ωB97X-D3(BJ) gives the gas-phase abstraction Co(EtCp)2 + OH → Co(cyclo[C(CHCH3)CHCHCHCH])(EtCp) + H2O a first product's Hirshfeld charge on cobalt of 0.22 e, an O–H internuclear separation for the new bond in the second-listed product of 0.96 Å, a second-product Mayer bond order for the newly created O–H bond of 1.00 and a charge on the oxygen centre in the second product by Hirshfeld partitioning of -0.33 e.